Simulation summary

Crystal	Symmetry	System	Method	Remark	Result
TaW3SSe7	Cm	-	vdW-DF-cx	doubtful: the cell's symmetry or starting geometry may have kept it from a lower structure	density of states within about 0.4 eV of the Fermi level 0.279 states/eV per atom
(100)-oriented tetragonal Li₂InSbSe₄ surface	#119	d_slab = 5.6 Å	PET-MAD-S 1.6 (machine-learned potential)	-	surface energy 0.2 J/m²
PdAu3In3Sn3	P3m1	neutral Au-on-In antisite (next to 4 Au, 3 In and 3 Sn), 30-atom cell, from the pure elements	DFT-HSE06	doubtful: it includes the strain energy of another functional's geometry	formation energy 0.3 eV
orthorhombic CsRbAgP	#40	-	PET-OMat-S+D3(BJ) (machine-learned potential)	-	formation energy -0.3 eV per atom